Calculated properties

## trigonal VTaC [P3m1, no. 156], neutral tantalum-on-vanadium antisite defect (Ta<sub>V</sub>), 27 atoms/cell
DFT (LDA) results
density of states within about 0.4 eV of the Fermi level: 0.507 states/eV per atom

## (110)-oriented CsCl-type PbLi surface, 7.6 Å thick film
PBE+SOC results
remark: doubtful
density of states within about 0.2 eV of the Fermi level: 0.350 states/eV per atom

## (100)-oriented α-cristobalite silicon(IV) oxide surface, 7.6 Å thick film
DFT-PBEsol results
ionization potential: 8.04 eV
measured: SiO2 (amorphous): ionisation energy = 9.4 eV

## boron monophosphide, two-dimensional structure
DFT-PBEsol results
ionization potential: 5.17 eV

## tetragonal copper thiochromite [I4<sub>1</sub>/amd, no. 141]
hybrid DFT (HSE06) results
largest spin moment on one atom: 2.744 μB

## cubic AgCuSc<sub>2</sub> [Fm-3m, no. 225]
DFT-PBE results
density: 5.766 g/cm³
mean distance to the nearest neighbour: 2.902 Å
lattice constant a: 6.702 Å
mean distance from Ag to its 8 nearest neighbours: 2.902 Å
mean distance from Cu to its 8 nearest neighbours: 2.902 Å

## (110)-oriented full-Heusler FeCo<sub>2</sub>Ge surface, 6.0 Å thick film
DFT-PBEsol results
mean distance to the nearest neighbour: 2.394 Å
distance between the film's outermost nuclei: 4.247 Å
shortest distance between two atoms: 2.348 Å

## CrSiTe3 [R-3], sheet, 2 layers
DFT (LDA) results
largest spin moment on one atom: 3.047 μB

## trigonal NbTaS<sub>3</sub>Se [P3m1, no. 156], aluminum at the niobium position (Al<sub>Nb</sub>), substituted fraction x = 1/4
PBE+D3(BJ) results
lattice constant a: 3.336 Å
lattice constant c: 12.14 Å
mean distance from the doped site to its 6 nearest neighbours: 2.471 Å
change in volume per atom: 0.251 %

## ThBi2 [P4/nmm], (100) surface, 4.5 Å film
DFT (r2SCAN) results
density of states within about 0.2 eV of the Fermi level: 0.333 states/eV per atom

## In2AlSb3 [P3m1], (11-20) surface, 9.1 Å film
DFT-PBEsol results
electron affinity: 3.97 eV

## hexagonal PbHCl [P6<sub>3</sub>/mmc, no. 194]
DFT (r2SCAN) results
density of states within about 0.4 eV of the Fermi level: 0.079 states/eV per atom